Computed values

crystal, system, method, remark, theoretical band gap [eV]
monoclinic manganese metagermanate(001) surface, 5.2 Å thin film, HISS, not the ground state, 3.9